First-principles data

ZnS1−xTex (x = 0.625)/HgxZn1−xSe (x = 0.625) heterojunction on InP(001) / HSE06 + spin-orbit coupling / barrier height for electrons going from the first layer to the second layer: -1.528 eV / barrier height for holes going from the first layer to the second layer: 0.184 eV / calculated bandgap of the first layer: 1.851 eV / calculated bandgap of the second layer: 0.507 eV
Pm-3m SrHg(110) on Cmcm Ca3VN3(001) / r2SCAN+rVV10 / closest atomic contact across the interface: 2.62 angstrom / interface dipole potential step ΔV: 0.18 eV
TiGe2 deposited on CdS(000-1) / r2SCAN with HSE06 band edges (remark: this method failed a lab check: a barrier's change between two contacts on one III–V crystal; this method failed a lab check: a barrier's change between two nitrides or other such compounds on Si or Ge) / Schottky barrier Φn: 0.08 eV / Schottky barrier Φp: 2.08 eV
In(101) deposited on GaN(11−20) / r2SCAN+rVV10 (remark: this method failed its lab check) / work of separation W_sep: 1.17 J/m^2 / W_adh (upper limit 2 × metal surface energy): 1.03 J/m^2 / θc: 0 deg